Crystal & Space group & Case & Method & Specific surface energy [J/m^2] \\
\hline
KPt$_{4}$Ge$_{12}$ (potassium platinum germanide) & Im$\bar{3}$, no. 204 & (310) slab & r2SCAN & 0.83 \\